Calculations on Br diffusion along the Σ5 (310)[001] symmetric tilt grain boundary in fcc Rh with RPBE (remark: the same calculation in r2SCAN missed its lab check) yield a migration energy of the Br–vacancy pair on Rh sites along [001] of 1.47 eV, a migration energy of the Br–vacancy pair on Rh sites along [1-30] of 1.48 eV, an Em of the Br interstitial/interstitialcy along [001] of 0.91 eV and an Em of the Br interstitial/interstitialcy along [1-30] of 0.84 eV.